Q: What does LDA on r2SCAN+rVV10 geometries give for a free-standing rock-salt (Fm-3m) MgO(100) slab with 8 cation layers (cell: 2×2, cell area: 35 Å², H₂O uptake: 5 per face per cell) (remark: not checked against measurements)?
A: The energy relative to the bulk rock salt (Fm-3m) phase and free H2O at 0 K is -235.8 meV per cation.

Task: estimate the harmonic transition-state theory on RPBE//rev-vdW-DF2 result for the reaction AlH3* → AlH2* + H* on Ni(111) (remark: a reactant or product has no intact minimum; further bonds break past the saddle).
Answer: log10(k_1/s⁻¹), forward step, T = 200 °C 13.0, log10(k_1/s⁻¹), forward step, T = 300 °C 13.1, log10(k_1/s⁻¹), forward step, T = 400 °C 13.1 and log10 of the reactive sticking coefficient at 300 °C 0.0

Task: estimate the PBE0-D3(BJ)//ωB97X-D3(BJ) result for the gas-phase dissociative ionization e⁻ + Te(vinyl)Cl → TeCl⁺ + C2H3 + 2 e⁻ (remark: not checked against measurements).
Answer: 0 K thermochemical threshold energy 11.43 eV

Q: What does one-shot HSE06 on r2SCAN+rVV10 orbitals and geometries give for an unsupported (101) nanosheet comprising 8 cationic layers of orthorhombic Pca21-Hf₀.₅Zr₀.₅O₂ ([001] polar axis, Hf and Zr on alternating atomic planes, H₂O adsorbed on both surfaces at 4 per 37 Å² each) (remark: not checked against measurements; the lowest empty level may be a vacuum state; it may have no barrier to the lower form; some molecules are loosely bound and turn easily; sensitive to the arrangement of H; only metastable; the k-mesh can miss a band edge)?
A: The electron affinity χ of the positively poled surface is 0.56 eV, the EA (negative polar face) is 2.80 eV and the calculated band gap (counting any surface states) is 3.96 eV.

Q: What does r2SCAN+rVV10 give for the reaction [C6H6N]* + Mo(NMe2)4 → NMe2* + [C6H6N]Mo(NMe2)3 (Mo(NMe2)4 = tetrakis(dimethylamido)molybdenum) at a full inhibitor layer of aniline (bound by aniline → C6H6N* + ½ H2; 4.5 per nm²) on pristine (100) surface of TiN (slab cell with a surface area of 1.78 nm²) (remark: not checked against measurements; from a constrained structure, not a true saddle)?
A: The TS energy relative to separated reactants is 3.47 eV.

Task: estimate the PBEsol result for rock salt GaN with Mg on 25% of the cation sites and Si on 25% of the cation sites (stress-free, one quasi-random Ga24Mg12Si12N48 cell) (remark: the same calculation in r2SCAN+rVV10 missed its lab check).
Answer: energy difference from the wurtzite phase, E − E_wurtzite 520.9 meV per formula unit

Q: What does rev-vdW-DF2//r2SCAN+rVV10 give for the reaction O-H* + Hf(NMe2)4 → O-Hf(NMe2)3* + HNMe2 (Hf(NMe2)4 = tetrakis(dimethylamido)hafnium) at a full inhibitor layer of aniline (bound by aniline + OH* → C6H6N* + H2O; 2.7 per nm²) on amorphous TiO₂ surface bearing 4.1 OH groups per nm² (slab cell with a surface area of 1.46 nm²) (remark: not checked against measurements; one patch of a glass that a learned potential made)?
A: The TS energy relative to separated reactants is -0.89 eV, the reaction barrier from the adsorbed state is 1.03 eV and the inhibitor-induced shift in transition-state energy (inhibited minus uninhibited surface, each at its best site) is 0.88 eV.

Q: What does PBEsol give for the point defect Nb_W in wolfram (W) (remark: this method missed its lab check)?
A: The trace of the relaxation volume tensor is 1.5 Å^3, the dE_f/dε for biaxial strain in the (110) plane, tension positive is -35 meV/% and the dE_f/dε (uniaxial stress ∥ [100], tensile ε > 0) is -13 meV/%.

Q: What does HSE06 (partly with r2SCAN force constants) + T-matrix give for the point defect Na_B in c-boron nitride (in the q = -2 charge state) (remark: not checked against measurements; the defect's scattering is probably a little low; a weak resonance can come from the cell's size)?
A: The resonant frequency of phonon–defect scattering is 7.7 THz.

Q: What does LDA give for HfO₂:Be (Pca2₁, 3.12% cation-site substitution, 1.56% of O sites vacant for charge balance) (film orientation (001), biaxial strain +2%, alloy model: one Hf₃₁BeO₆₃ SQS, domain state: single, tensor axes: 1 = long axis, 3 = P direction from the fluorite reference) (remark: not checked against measurements)?
A: The C44 is 86 GPa, the C55 is 76 GPa and the C66 is 112 GPa.

Task: estimate the B2GP-PLYP-D3(BJ)//ωB97X-D3(BJ) result for the gas-phase dissociative ionization e⁻ + W(C2Me2)(CO)4 → W(CO)4 + MeC≡CMe⁺ + 2 e⁻ (C2Me2: 2-butyne) (remark: not checked against measurements).
Answer: 0 K thermochemical threshold energy 11.88 eV

Task: estimate the r2SCAN+rVV10 result for the reaction BCl3 → BCl2* + Cl* on amorphous Al₂O₃ surface bearing 7.2 OH groups per nm² (slab cell with a surface area of 1.11 nm²) (remark: one patch of a glass that a learned potential made; other bonds change too; the slab has a lower form).
Answer: bond distance of the new B-O bond in the final state 1.30 angstrom and bond distance of the new Cl-Al bond in the final state 2.42 angstrom

Task: estimate the HSE06 on r2SCAN geometries result for an In atom (neighbours O at 2.04, 2.12, 2.18, 2.27 and 2.27 Å; nearest metal Ga at 3.03 Å; 2.42 Å from the defect) at an O vacancy (charge +1; the missing O was bonded to 2 In and 1 Ga; nearest metals Ga at 1.8 Å, In at 2.1 Å, In at 2.4 Å, In at 2.8 Å and Ga at 3.4 Å) in amorphous In-Ga-Zn oxide (In:Ga:Zn = 2:1:1) (remark: a learned potential made the glass; this form is never the stable one in HSE06).
Answer: s-orbital spin population in the atom's PAW sphere 0.003 electrons, on-site p spin magnetisation within the PAW radius 0.002 electrons and d-projected spin population within the atomic PAW sphere 0.001 electrons

Task: estimate the detailed balance with unit sticking on r2SCAN+rVV10//rev-vdW-DF2 result for C2H4 adsorbed on Al-terminated RuAl(100) (remark: the same calculation in rev-vdW-DF2 missed its lab check on binding energies).
Answer: desorption rate constant at 200 °C, log10(k/s⁻¹) 8.2, desorption rate constant at 300 °C, log10(k/s⁻¹) 9.6 and desorption rate constant at 400 °C, log10(k/s⁻¹) 10.6

Q: What does r2SCAN + Boltzmann transport give for CsCl-type RhAl(110) with 8.0 O atoms per nm², deposited at random and annealed (mean of 2 samples, 100 Å² surface cell) (remark: this method missed its lab check on pure metals; a wider cell would probably scatter more)?
A: The diffuse scattering fraction 1 - p (0 for specular scattering) is 0.499, the Δρ·d per surface, thick-film limit, averaged over current directions is 14.13 μΩ cm nm, the resistivity increase due to surface scattering times film thickness, per surface, for thick films carrying current along [001] is 18.03 μΩ cm nm and the resistivity increase due to surface scattering times film thickness, per surface, for thick films carrying current along [1-10] is 10.26 μΩ cm nm.

Q: What does ωB97X-D3(BJ) give for the transition state of the gas-phase reaction HfCp2Cl2 + HOSiH2OSiH2OH → Hf(OSiH2OSiH2OH)Cp2Cl + HCl (singlet path; path: proton relay through the neighboring OH; second reactant: a molecular model of a pair of neighbouring silanols; surface modeled: silica)?
A: The abs(ν_imag) is 528 cm-1 and the Hirshfeld charge of the first reactant fragment is -0.03 e.

Task: estimate the r2SCAN+rVV10//rev-vdW-DF2 result for Me-amd* + N₂H₄* → HMe-amd* + NH₂NH* on the Ru(10-15) surface (HMe-amd: N,N'-dimethylacetamidine, Me-amd: N,N'-dimethylacetamidinate) (remark: not checked against measurements).
Answer: ΔE of reaction with adsorbates at infinite separation -0.12 eV

Q: What does TASK give for O vacancy near the amorphous HfO₂/amorphous InGa₃Zn₂O₈ interface (5.0 Å from interface 1 in a-InGa₃Zn₂O₈, coordinated by 2 Ga and 1 Zn) (remark: one site in one model; one charge is only metastable; the glass itself may hold the carrier; includes a wider rearrangement of the stack; a lower structure may be missing; the same calculation in HSE06 missed its lab check)?
A: The (+2/0) charge transition level above the a-InGa₃Zn₂O₈ VBM is 2.88 eV.

Task: estimate the LAK on r2SCAN geometries result for a Ga atom (bonded to 4 O; 3.90 Å from the defect) at interstitial H (charge -1; as a hydroxyl; nearest metals Ga at 2.4 Å, Ga at 2.5 Å, In at 2.6 Å, Ga at 2.7 Å and In at 2.9 Å) in amorphous phase of In-Ga-Zn-O with 1:4:1 cation stoichiometry (remark: such values missed their lab check; a learned potential made the glass; metals trap two of the electrons, and in HSE06 such forms are almost never as stable as charge +1; includes a lasting rearrangement of the glass).
Answer: C_Q(⁷¹Ga) 21.6 MHz

Q: What does r2SCAN+rVV10 give for the P21/c monoclinic phase of Hf₀.₅Zr₀.₅O₂ with Sc dopants at 6.25% of cation sites and charge-neutralizing O vacancies at 1.56% of sites (epitaxially strained to the (001) plane of the polar phase at +3% biaxial strain, in its own lowest-energy orientation, single Hf₁₅Zr₁₅Sc₂O₆₃ SQS)?
A: The mean Born effective charge on Sc atoms is 3.89 e, the mean Born effective charge on Hf atoms is 5.13 e, the mean Born effective charge on Zr atoms is 5.22 e and the mean Born effective charge on O atoms is -2.59 e.

Q: What does r2SCAN-D4//ωB97X-D3(BJ) give for the electron-induced loss of a singly charged fluorine cation from gas-phase LaOF leaving neutral LaO and 2 free electrons (remark: not checked against measurements)?
A: The 0 K thermochemical threshold energy is 23.72 eV.

Q: What does detailed balance with unit sticking on RPBE//rev-vdW-DF2 give for Al(CH₃CH(CH₂)CH₃)F₂ fragment on the aluminum/Ni-terminated NiAl(110) surface (remark: the same calculation in rev-vdW-DF2 missed its lab check on binding energies)?
A: The desorption rate constant at 200 °C, log10(k/s⁻¹) is 9.4, the desorption rate constant at 300 °C, log10(k/s⁻¹) is 10.9 and the desorption rate constant at 400 °C, log10(k/s⁻¹) is 12.0.

Q: What does DD-r2SCAN give for the point defect Re_Hf in m-hafnium(IV) oxide (net spin moment: 2 μB for charge -1, 3 μB for charge -2) (remark: a lower electronic state was found; one charge is never the lowest (negative U); the spin is unsure; the host also self-traps holes; such values missed their lab check)?
A: The E_em^vert (h⁺ capture, initial q = -2) is 3.30 eV.

Q: What does PBE0-D3(BJ)/SMD//B3LYP-D4 with no outer waters give for the aqueous conversion of [MoO2(C2HO4)2(H2O)2] (distorted octahedral, singlet, ligand bound by 2 carboxyl O, protonated at carboxyl O ×2) to [MoO2(C2HO4)2(H2O)] (octahedral, singlet, ligand bound by 3 carboxyl O, protonated at carboxyl O ×2) (balanced by liquid water; ligand, in any protonation state: oxalate) (remark: not checked against measurements)?
A: The change in standard Gibbs free energy at 25 °C is -17.7 kJ/mol.

Q: What does CCSD(T)//ωB97X-D3(BJ) give for gaseous SeO2Cl (name: chlorodioxoselenium)?
A: The electron affinity (adiabatic) is 4.54 eV.

Q: What does r2SCAN+rVV10 give for the reaction GeH3(g) + H* → GeH4(g) (abstraction by a radical) at a surface Si atom on H-covered Si(001)-2×1 (2.36 nm² cell) (remark: its k-points omit Γ, so the gap may be too wide)?
A: The calculated energy gap of the unreacted thin slab including surface states is 1.98 eV, the calculated thin-slab band gap including surface states at the transition state is 1.24 eV and the calculated band gap of the thin slab after the reaction step (surface states included, any gas-phase product removed) is 1.23 eV.

Task: estimate the r2SCAN with semicore states result for an In atom (bonded to 5 O at 2.07 to 2.14 Å) in amorphous InGaZnO4 of low density (5.24 g/cm³) (defect-free, quenched sample 4) (remark: such values missed their lab check, which had only other elements; a learned potential made the glass).
Answer: ¹¹⁵In C_Q 168 MHz

Task: estimate the PBEsol ΔSCF on r2SCAN geometries result for F on O's site next to S on O's site in β-Ga2O3 [C2/m] (charge +1, on the O site with 3 Ga at 1.84 to 1.94 Å, atom: Ga with 3 O at 1.81 to 1.83 Å and 1 F at 1.95 Å, 1.9 Å from the defect) (remark: such values missed their lab check, which had only other elements).
Answer: gallium 2p core-electron binding energy minus its value at the same site in the defect-free lattice 0.86 eV and Ga 2p core-level shift with respect to the site-averaged pristine bulk value 0.93 eV

Task: estimate the HSE06 + transition-state theory with r2SCAN prefactors result for oxygen vacancy in amorphous In–Ga–O (In:Ga = 2:1) (180-atom cell, configuration 8) (remark: a learned potential made the glass; not checked against measurements; the highest saddle's energy is only estimated).
Answer: activation energy of the defect's diffusivity at charge +2, 100 to 400 °C 1.18 eV and log10 D_0 (cm²/s), q = +2, 100–400 °C -1.5

Q: What does transition-state theory on ωB97M(2)//PBE0-D3(BJ) give for the gas-phase reaction S(NEt2)2 → S(NHEt)(NEt2) + C2H4 (remark: not checked against measurements)?
A: The decadic logarithm of k∞ in s⁻¹ at a temperature of 200 °C is -18.1, the decadic logarithm of k∞ in s⁻¹ at a temperature of 300 °C is -12.6 and the decadic logarithm of k∞ in s⁻¹ at a temperature of 400 °C is -8.7.

Q: What does ωB97M-V//ωB97X-D3(BJ) give for the gas-phase dissociative ionization e⁻ + SnMe3(tBu) → SnMe3⁺ + tBu + 2 e⁻ (remark: not checked against measurements)?
A: The 0 K thermochemical threshold energy is 8.89 eV.

Q: What does RPBE + a wind-force scattering model give for the jump of one host Al atom into a neighboring Al vacancy in Al₃Pt₂ [P-3m1] (Al(2d) → equivalent Al(2d), d = 2.87 Å, jump vector (0.33, 0.67, -0.29) in units of a, b, c) (remark: the same calculation in r2SCAN missed its lab check; its sign is often wrong in transition metals)?
A: The wind effective valence times resistivity, K, with the current parallel to the atomic jump (negative sign for a wind force along the electron flow) is -75 uOhm cm.